Nb2Ni2GeSi [P4mm]
functional: DFT (r2SCAN)
ΔHf: -0.61 eV/atom

YPdP [F-43m]
functional: hybrid DFT (HSE06)
ΔHf: -1.26 eV/atom

Sc₂Rh₄Cu₂B (scandium rhodium copper boride) [I4/mmm, no. 139]
functional: DFT (r2SCAN)
ΔHf: -0.74 eV/atom

MgZnLa₄N₄ (magnesium zinc lanthanum nitride) [Cmmm, no. 65]
functional: hybrid DFT (HSE06)
ΔHf: -1.00 eV/atom

BaPbF₄ (barium lead fluoride) [P4/mmm, no. 123]
functional: RPA@r²SCAN
ΔHf: -3.28 eV/atom

SnO₂ (tin oxide) [C2/m, no. 12]
functional: DFT (r2SCAN)
ΔHf: -1.80 eV/atom
measured: SnO2 (P42/mnm): formation enthalpy -579 kJ/mol (298 K)

In₆N₂P₂SbAs [P1, no. 1]
functional: DFT-LDA
remark: doubtful: it includes the strain energy of another functional's geometry
ΔHf: -0.05 eV/atom

Ba₂Zn₄AlGaIn₂ [Amm2, no. 38]
functional: PET-MAD-S 1.6 (machine-learned potential)
ΔHf: -0.35 eV/atom

HfZr₃Br₈ (hafnium zirconium bromide) [R3m, no. 160]
functional: rev-vdW-DF2
remark: doubtful: it includes the strain energy of another functional's geometry
ΔHf: -1.54 eV/atom

WTa₂V₃C₃ (tungsten tantalum vanadium carbide) [P3m1, no. 156]
functional: r²SCAN+SOC
ΔHf: -0.53 eV/atom

InZnGa6 [P4/mmm]
functional: PET-OMat-S (machine-learned potential)
ΔHf: 0.04 eV/atom

MgCoO2 [P4/mmm]
functional: SOGGA
remark: not the ground state
ΔHf: -1.63 eV/atom

Sr3Al2O6 [I4/mmm]
functional: TM
ΔHf: -3.02 eV/atom
measured: Sr3Al2O6 (Pa-3): formation enthalpy -3544.7 kJ/mol (298 K)

In₂PdClBr₃ [Amm2, no. 38]
functional: DFT (PBEsol)
ΔHf: -0.63 eV/atom

Ca2ScAuO6 [Fm-3m]
functional: MACE-MPA-0 (machine-learned potential)
ΔHf: -2.10 eV/atom

Ag₄InGa₃Sb₄ (silver indium gallium antimonide) [Pm, no. 6]
functional: SG4
ΔHf: 0.03 eV/atom

BaLaTe₂ (barium lanthanum telluride) [R3̄m, no. 166]
functional: SOGGA
ΔHf: -1.64 eV/atom

Ru-Au compound RuAu₃ [Pm3̄m, no. 221]
functional: r²SCAN+rVV10
ΔHf: 0.46 eV/atom

Zr-Mo-Al compound Zr₄MoAl₃ [I4/mmm, no. 139]
functional: SCAN
remark: doubtful: it includes the strain energy of another functional's geometry
ΔHf: -0.38 eV/atom

As₂S₂Se [R3m, no. 160]
functional: r²SCAN+D3(BJ)
ΔHf: -0.12 eV/atom

YScAl₂N₄ (yttrium scandium aluminum nitride) [P4mm, no. 99]
functional: r²SCAN+D3(BJ)-ATM
ΔHf: -1.58 eV/atom

Be2Zn2STe3 [Pmm2]
functional: hybrid DFT (HSE06)
ΔHf: -0.60 eV/atom

In₃Se (indium selenide) [R3̄m, no. 166]
functional: DFT (PBEsol)
ΔHf: -0.20 eV/atom

Sr₂CaSbBr₂Cl [P4/mmm, no. 123]
functional: rev-vdW-DF2
ΔHf: -1.95 eV/atom

SnZnSe₂ (tin zinc selenide) [R3m, no. 160]
functional: hybrid DFT (HSE06)
remark: doubtful: it includes the strain energy of another functional's geometry
ΔHf: -0.50 eV/atom

Zn₅S₂Se₃ [R3m, no. 160]
functional: DFT (r2SCAN)
ΔHf: -0.90 eV/atom

Y3Ag3ZrTe8 [R-3m]
functional: DFT (PBEsol)
ΔHf: -0.81 eV/atom

WOCl₄ [I4, no. 79]
functional: vdW-DF2
ΔHf: -1.50 eV/atom
measured: formation enthalpy -671.1 kJ/mol (tetragonal, 298 K)

In4Ga2Sb3As3 [P3m1]
functional: PET-OMAD-S (machine-learned potential)
ΔHf: -0.12 eV/atom

Ba2Cl5 [Ibam]
functional: PET-MAD-S 1.6 (machine-learned potential)
ΔHf: -2.52 eV/atom

CaCdSi (calcium cadmium silicide) [F4̄3m, no. 216]
functional: DFT (PBEsol)
ΔHf: -0.33 eV/atom

CsCd₄P₂As [P4/mmm, no. 123]
functional: DFT (PBEsol)
ΔHf: -0.19 eV/atom